Task: estimate the r2SCAN meta-GGA result for the (100) surface plane of Ca<sub>2</sub>Zn<sub>3</sub> (Immm) (8.8 Å film).
Answer: density of states within about 0.2 eV of the Fermi level 0.620 states/eV per atom

Q: What does r2SCAN meta-GGA give for SrCaCu<sub>2</sub>Cl<sub>8</sub> (I422)?
A: The net moment is 0.17 μB per atom.

Q: What does DFT (PBEsol) give for Ir<sub>2</sub>CoPt (P4mm)?
A: The density of states within about 0.2 eV of the Fermi level is 1.122 states/eV per atom, the mean Fermi velocity is 3.809 10⁵ m/s, the spin polarisation near the Fermi level is -16.61 %, the shear modulus (Hill average) is 173.6 GPa, the Young's modulus (Hill average) is 438.4 GPa and the elastic constant C11 is 595.1 GPa.

Q: What does HISS give for a (110)-oriented film of SrMnZrN<sub>3</sub> (about 9 Å thick (on the ordered crystal's own axes), with Pb for the outermost Sr) (remark: doubtful)?
A: The electron affinity is 2.47 eV.